First-principles data

At the PET-OMAD-S+D3(BJ) (machine-learned potential) level, Mg2ZnCd2S5 in Imm2 shows a polycrystalline transverse sound velocity of 2.197 km s⁻¹ and a Debye temperature from elastic constants of 263.3 K. According to HSE06 hybrid DFT, Ca2SnGeSe4 in P2/m has a polycrystalline transverse sound velocity of 2.659 km s⁻¹ and a Debye temperature from elastic constants of 296.7 K. According to DFT-LDA, ordered Mg0.5Hg0.5Te in Pmn21 has a polycrystalline transverse sound velocity of 1.450 km s⁻¹ and a Debye temperature from elastic constants of 156.0 K. At the GGA-PBEsol level, HgIn2PbCl4 in C2/m shows a polycrystalline transverse sound velocity of 1.196 km s⁻¹ and a Debye temperature from elastic constants of 130.8 K.